| formula | symmetry | case | functional | remark | result |
|---|---|---|---|---|---|
| Ca2MnN3 | C2/c | at 600 K | r2SCAN | - | frequency below which heat is carried (50%) 96 cm-1; frequency below which heat is carried (90%) 412 cm-1 |
| BaF$_4$ | P2$_1$/m | - | r2SCAN | - | strongest infrared line 199 cm-1; strongest infrared line's intensity 753 km/mol; total infrared intensity 1596 km/mol; highest polar longitudinal frequency 566 cm-1 |
| Mg$_2$PdF$_8$ | C2/m | temperature: 300 K | r2SCAN | - | median free path (heat carriers) 27 nm; median speed (heat carriers) 2.7 km/s; median lifetime (heat carriers) 9.0 ps |
| RhAsTe | P2$_1$3 | p-type conduction | r2SCAN + spin-orbit coupling | The undoped crystal's own electrons and holes change the coefficient by 10 μV/K or more up to 10¹⁸ per cm³ at 600 K and up to 10¹⁹ at 900 K, and the second set's often at heavier doping and lower temperature too. Those values hang on the gap, and on giving electrons and holes the same relaxation time. r2SCAN usually makes a gap too narrow. HSE06 gives these bands a gap of 0.96 eV | Seebeck coefficient at 600 K (doping 1e+18 per cm³) 578 μV/K; Seebeck coefficient at 600 K (doping 1e+19 per cm³) 441 μV/K; Seebeck coefficient at 600 K (doping 1e+20 per cm³) 252 μV/K; Seebeck coefficient at 600 K (doping 1e+21 per cm³) 98 μV/K |
| SrCo$_2$(AsO$_4$)$_2$ | P$\bar{1}$ | - | r2SCAN+U | - | formation energy -1.84 eV/atom |
| Ba2Cu2ThSe5 | C2/m | at 300 K | r2SCAN+rVV10 | - | lattice thermal conductivity within one 100 nm grain (a) 1.0 W/(m K); lattice thermal conductivity within one 100 nm grain (b) 2.0 W/(m K); lattice thermal conductivity within one 100 nm grain (c) 1.1 W/(m K) |
| Pt$_5$PbSi | P4/mmm | - | PBEsol + spin-orbit coupling | - | phonon energy below which half of the resistivity at 77 K lies 8.7 meV |
| TaGa$_2$Al | I$\bar{4}$m2 | - | PBEsol + spin-orbit coupling | - | plasma energy (a) 2.1 eV; plasma energy (c) 1.5 eV |
| AgVF6 | P42/mcm | holes | r2SCAN + spin-orbit coupling | The undoped crystal's own electrons and holes change the coefficient by 10 μV/K or more up to 10¹⁹ per cm³ at 900 K, and the second set's often at heavier doping and lower temperature too. Those values hang on the gap, and on giving electrons and holes the same relaxation time. r2SCAN usually makes a gap too narrow. HSE06 gives these bands a gap of 2.40 eV; The holes are so heavy that they may hop rather than move in bands, which the calculation assumes | highest power factor over relaxation time (300 K) 12 ×10¹⁰ W/(m K² s); highest power factor over relaxation time (600 K) 11 ×10¹⁰ W/(m K² s); highest power factor over relaxation time (900 K) 9.7 ×10¹⁰ W/(m K² s) |
| Rh$_6$Sn$_5$B$_2$ | P$\bar{6}$2m | p-type conduction | HSE06 + spin-orbit coupling | - | highest power factor over relaxation time (300 K) 1.2 ×10¹⁰ W/(m K² s); highest power factor over relaxation time (600 K) 1.9 ×10¹⁰ W/(m K² s); highest power factor over relaxation time (900 K) 1.6 ×10¹⁰ W/(m K² s) |
| Ge3F8 | P21/c | holes | r2SCAN + spin-orbit coupling | - | Seebeck coefficient at 900 K (doping 1e+18 per cm³) 786 μV/K; Seebeck coefficient at 900 K (doping 1e+19 per cm³) 588 μV/K; Seebeck coefficient at 900 K (doping 1e+20 per cm³) 390 μV/K; Seebeck coefficient at 900 K (doping 1e+21 per cm³) 196 μV/K |
| MgHfIrAl | F$\bar{4}$3m | - | r2SCAN | signs depend on the cell's orientation | electrons' part of the Pockels coefficient (r41) 0.25 pm/V |